Computed values

Calculations on orthorhombic Ni3Cu3Sn2 (space group Pmm2, orthorhombic) (+1.2% biaxial strain in the (001) plane) with PET-OMat-S (machine-learned potential) yield a V/N of 13.7 Å3/atom.

With PBE, we obtain for monoclinic Ga3Nb3N8 (space group Pm, monoclinic) (+1% biaxial strain in the (100) plane) a V/N of 14.5 Å3/atom.

Calculations on monoclinic Al4P2AsSb (space group Cm, monoclinic) with MACE-MPA-0 (machine-learned potential) yield a V/N of 23.2 Å3/atom.

Calculations on cubic ZnAl (space group Fd-3m, cubic) with PET-OMat-S (machine-learned potential) yield a V/N of 16.5 Å3/atom.